Simulation summary

With transition-state theory on rev-vdW-DF2//r2SCAN+rVV10, we obtain for the reaction RuO4 → RuO4* (between the inhibitors) at a full inhibitor layer of ethanethiol (bound by EtSH → C2H5S* + ½ H2; 6.3 per nm²) on clean Ru(0001) (1.57 nm² cell, gas at 10 Pa) (remark: not checked against measurements; each molecule is taken to wait as the bound ion; from a constrained structure, not a true saddle; the adsorbed precursor is ionized, so this holds only at about one per cell; the inhibitors move aside, over an unknown barrier; the top may be a constrained point on the way into the layer; with estimated vibrations) a decadic logarithm of the rate coefficient in s⁻¹ for reaction out of the adsorbed state at 250 °C of 1.6. With transition-state theory on optB88-vdW//r2SCAN+rVV10, we obtain for the reaction O-H* + Mo(PhEt)2 → O-Mo(PhEt)(PhEt·H)* (Mo(PhEt)2 = bis(ethylbenzene)molybdenum) at a full inhibitor layer of trimethoxy(propyl)silane (bound by Si(nPr)(OMe)3 + H* → SiC5H13O2* + CH4O; 2.8 per nm²) on OH-terminated amorphous SiO₂ (4.1 OH nm⁻²) (1.45 nm² cell, gas at 10 Pa) (remark: not checked against measurements; an unconfirmed saddle; one patch of a glass that a learned potential made; the slab has a lower form; with estimated vibrations) a decadic logarithm of the rate coefficient in s⁻¹ for reaction out of the adsorbed state at 250 °C of -25.2. With transition-state theory on optB88-vdW//r2SCAN+rVV10, we obtain for the reaction [C4H9S]* + AlEt3 → Et* + [C4H9S]AlEt2 (AlEt3 = triethylaluminium) at a full inhibitor layer of butanethiol (bound by BuSH → C4H9S* + ½ H2; 5.9 per nm²), less one molecule per cell, on clean Mo(110) (1.54 nm² cell, gas at 10 Pa) (remark: not checked against measurements; a higher saddle may lie on the way; from a constrained structure, not a true saddle; the top may be a constrained point on the way into the layer; with estimated vibrations) a decadic logarithm of the rate coefficient in s⁻¹ for reaction out of the adsorbed state at 250 °C of -11.3. Calculations on the reaction WOCl4 → WOCl3* + Cl* (with one of the surface's O pulled off it and onto the W in the product's settled form) on OH-terminated amorphous Al₂O₃ (7.2 OH nm⁻²) (1.11 nm² cell, gas at 10 Pa) with transition-state theory on ωB97M-V//r2SCAN+rVV10 (remark: r2SCAN+rVV10 missed its lab check on sticking probabilities; a higher saddle may lie on the way; includes a surface proton's move; one patch of a glass that a learned potential made; other bonds change too; the slab has a lower form; with estimated vibrations) yield a decadic logarithm of the rate coefficient in s⁻¹ for reaction out of the adsorbed state at 250 °C of 6.3.